DFT results

1. TiN(111) bearing a full monolayer of O on the next N sites, one third of them capped with H, vs. amorphous SiO<sub>2</sub> at 4.1 OH/nm², initial uptake of trimethylaluminium with no inhibitor, partial pressure of the precursor: 10 Pa: transition-state theory on rev-vdW-DF2//r²SCAN+rVV10 (no better than guessing on published processes) (remark: this method missed its lab check on sticking probabilities; first steps on ideal surfaces, not a film's selectivity; one patch of a glass that a learned potential made; the slab has a lower form; this approach missed its lab check on selectivity) log₁₀ of the uptake-rate ratio of oxidized TiN to SiO<sub>2</sub> at 150 °C 0.0, log₁₀ of the uptake-rate ratio of oxidized TiN to SiO<sub>2</sub> at 250 °C 0.0, log₁₀ of the uptake-rate ratio of oxidized TiN to SiO<sub>2</sub> at 350 °C 0.0